Calculated properties

1. reaction Ru(Me-amd)2(CO)2* → Ru(CH3NC(CH3)NCH2)(Me-amd)(CO)2* + H* on Ru(10-11), Me-amd: N,N'-dimethylacetamidinate: harmonic transition-state theory on optB88-vdW//rev-vdW-DF2 (remark: the same calculation in rev-vdW-DF2 missed its lab check on barriers) decadic logarithm of the forward rate coefficient in s⁻¹ at 200 °C 7.4, decadic logarithm of the forward rate coefficient in s⁻¹ at 300 °C 8.2, decadic logarithm of the forward rate coefficient in s⁻¹ at 400 °C 8.7, log10 kb (s⁻¹ per site, unit coverages) at 300 °C 4.4, log10 of the reactive sticking probability at 300 °C 0.0
2. the reaction Mo(CO)* → Mo* + CO* on Mo(111): harmonic transition-state theory on RPBE//rev-vdW-DF2 decadic logarithm of the forward rate coefficient in s⁻¹ at 200 °C 10.7, decadic logarithm of the forward rate coefficient in s⁻¹ at 300 °C 11.0, decadic logarithm of the forward rate coefficient in s⁻¹ at 400 °C 11.2, log10 kb (s⁻¹ per site, unit coverages) at 300 °C 8.9